Ga on As's site near the interface of Al2O3 on In0.5Ga0.5As(110), 3.1 Å into the In0.5Ga0.5As from interface 1, the upper (110) face of In0.5Ga0.5As against Al2O3, at a site bonded to 2 Ga + 2 In; DFT (r2SCAN) (remark: one site in one model; shallow levels aren't counted); stable charge state q for EF anywhere in the In₀.₅Ga₀.₅As band gap: 0.00 e
corundum (aluminum(III) oxide), zinc-hafnium pair (ZnAl–HfAl), charge +1, spin 1/2, about C1 symmetry, nucleus: O with 3 Al at 1.84 to 1.94 Å and 1 Zn at 1.91 Å, 3.08 Å from the atom with the most spin; hybrid DFT (HSE06) (remark: HSE06, which gave the structure, may spread the hole too far); spin-up minus spin-down p occupation in the atom's PAW sphere: 0.051 electrons
α-quartz SiO2(0001) with 9.7 geminal silanols per nm², etch step (*O)2SiF(OH) + HF(g) + H2O(g) → (*O)2SiF2 + H2O(g) + H2O(g) (HF replacing OH, with H2O as the proton's relay), 1.44 nm² cell; transition-state theory on HSE06-D3(BJ)//r²SCAN+rVV10 (remark: r2SCAN+rVV10 missed its lab check on barriers; the products lie above the transition state); log10(k/s⁻¹) for barrier crossing from the adsorbed state at 25 °C: -4.3; log10(k/s⁻¹) for barrier crossing from the adsorbed state at 250 °C: 2.9; log10(k/s⁻¹) for barrier crossing from the adsorbed state at 600 °C: 6.7
Si₃H₈* + I* → SiH₃SiH₂SiH₂* + HI* on Mo/Si-terminated tetragonal MoSi₂(110); RPBE//rev-vdW-DF2 (remark: an adsorbate has partly split); transition-state energy relative to the separately adsorbed reactants: 1.20 eV
beta-Ga2O3 (C2/m), F on O's site next to Fe on Ga's site, charge +1, spin 5/2, on the O site with 3 Ga at a mean 1.91 Å and the Ga site with 6 O at a mean 2.00 Å, about C1 symmetry, nucleus: O with 3 Ga at 1.87 to 2.12 Å and 1 Fe at 1.98 Å, 1.98 Å from the atom with the most spin; DD-PBE0 on HSE06 geometries; isotropic ¹⁷O hyperfine constant A_iso: -12.6 MHz; ¹⁷O dipolar hyperfine coupling T (A∥ = a_iso + 2T): -3.52 MHz; e²qQ/h for ¹⁷O: -2.35 MHz; N↑ − N↓ in the atom's Voronoi cell: 0.127 electrons
amorphous In-Ga-Zn oxide (In:Ga:Zn = 1:2:1), Zn atom (bonded to 4 O; 3.89 Å from the defect) at interstitial H (charge -1; as H on metal; nearest metals Zn at 1.7 Å, Ga at 1.9 Å, Zn at 2.4 Å, Ga at 2.5 Å and In at 3.4 Å); LAK on r²SCAN geometries (remark: such values missed their lab check; a learned potential made the glass; usually not the lowest form at this charge); ⁶⁷Zn NQCC (C_Q): 18.3 MHz
neutral aqueous hydrolysis of In(OH)F(H₂O)–OIn(OH)₂(H₂O) (a cluster mimicking In₂O₃) at the In–O bond, 3 further explicit waters, in pure water, hydrolysis; PBE0-D3(BJ)/SMD//B3LYP-D4 (remark: this method missed its lab check; the change with temperature is unreliable; the metal has fewer neighbors than in many solids, so may react far more easily than its film; the metal may hold too few waters; ωB97M-V's barriers on metals are below measured ones; forms with a further bridge, which can be much lower, were left out); per-bond log10 TST rate (rate in s⁻¹) in water alone at T = 80 °C: 8.3; per-bond log10 TST rate (rate in s⁻¹) in water alone at T = 160 °C: 9.0
InP (indium monophosphide), phosphorus self-interstitial (Pᵢ), charge +3, Td symmetry; RPBE at r²SCAN's lattice (remark: further local modes may be missing; may depend on the cell's size and k-points); average distance between the defect P atom and 4 neighboring P atoms: 2.389 Å
decomposition of adsorbed Rh(acac)3 to adsorbed Rh(acac)2 and adsorbed acetylacetonate on the rhodium (211) surface precovered with 5.6 oxygen atoms per square nanometer, 1.78 nm² cell, acac: acetylacetonate; harmonic transition-state theory on r²SCAN+rVV10//rev-vdW-DF2 (remark: the same calculation in rev-vdW-DF2 missed its lab check on clean surfaces' barriers; DFT didn't follow the whole path; the slab's lower magnetic state isn't used; may be too fast, as any rise to the separated fragments isn't counted); log10(kf/s⁻¹) at 200 °C: 2.6; log10(kf/s⁻¹) at 300 °C: 4.6; log10(kf/s⁻¹) at 400 °C: 6.1
bond scission in CHCHCH* to give C₂H₂* and CH* on NiSi(010) with a mixed Ni–Si termination (axis convention b < a < c); r²SCAN+rVV10//rev-vdW-DF2 (remark: not checked against measurements); reaction energy for separately adsorbed reactants and products: -0.22 eV
cyclo[C(CH)CCHCHCH] adsorbed on Si-terminated PtSi(011) (axes b < a < c) precovered with 15.8 Si per nm², 1.58 nm² cell; r²SCAN+rVV10//rev-vdW-DF2 (remark: the same calculation in rev-vdW-DF2 missed its lab check on clean surfaces; the surface itself rearranges; the search may have missed a lower arrangement of the layer); E_f (vs. CH₄(g), H₂(g)): 7.75 eV; weakening of adsorption relative to the clean surface (positive if weaker): 0.40 eV
GaN (gallium mononitride), hydrogen-tin pair (Hᵢ–Sn(Ga)), net spin 0 μB at charge +2 and 1 μB at charge +1, in a metastable form at charge +2; HISS (remark: one charge is never the lowest (negative U); the pair isn't bound at some charges; such values missed their lab check); vertical optical transition energy for electron ionization at q = +1: 2.85 eV; vertical PL energy, valence band hole captured by the defect at q = +1: 1.21 eV